Calculated properties

| formula | symmetry | system | theory | remark | semilocal electron affinity [eV] | semilocal ionisation energy [eV] |
|---|---|---|---|---|---|---|
| Zr2ON2 | C2/m | (20-1) surface | r2SCAN+rVV10 | - | 4.17 | 6.30 |
| La2Ti2O7 | Cmc21 | (010) surface | r2SCAN+rVV10 | - | 3.61 | 6.85 |
| Ca2Cl3F(2 0 -1) surface | C2/m | - | r2SCAN+rVV10 | - | 2.29 | 7.78 |
| BaNb2O6(1 0 0) surface | Pmma | - | DFT (r2SCAN) | about 1.2 eV more on a face of like energy; the crystal distorts in a learned potential | 3.31 | 5.69 |
| Pr3NbO4I6(10-10) surface | P63/m | - | r2SCAN+rVV10 | 4f levels left out | 4.99 | 6.41 |
| HfSiO4 | I41/amd | (100) surface | r2SCAN+rVV10 | - | 2.31 | 8.35 |
| Ge3SeS2(11-22) surface | P3m1 | - | r2SCAN+rVV10 | a learned potential puts a cut that couldn't be used 0.10 J/m² lower | 4.18 | 4.67 |
| LiMgAsO4 | Pnma | (010) surface | r2SCAN+rVV10 | about 0.9 eV less on a face of like energy | 2.86 | 7.40 |
| BaCa2Br6 | P-31m | (10-11) surface | r2SCAN+rVV10 | about 0.7 eV more on a face of like energy | 2.06 | 7.42 |
| ScIn3N4(1 1 -1) surface | Cm | - | r2SCAN+rVV10 | from the mean of two faces 0.8 eV apart | 4.12 | 5.17 |
| Cu2CdSiSe3S(0 0 1) surface | Cm | - | r2SCAN+rVV10 | - | 3.86 | 4.92 |
| Sr(N3)2 | Fddd | (011) surface | r2SCAN+rVV10 | - | 2.61 | 6.71 |
| orthorhombic Y2TiO5(2 1 0) surface | Pnma | - | r2SCAN+rVV10 | - | 2.72 | 6.59 |
| double perovskite Sr2AlNbO6(1 0 0) surface | - | - | r2SCAN+rVV10 | from the mean of two faces 2.1 eV apart; about 1.6 eV more on a face of like energy | 1.76 | 5.26 |
| Na2SnSe3(1 0 0) surface | P21/c | - | r2SCAN+rVV10 | - | 2.91 | 4.79 |
| InVO4-I(1 1 0) surface | - | - | DFT (r2SCAN) | - | 3.61 | 7.09 |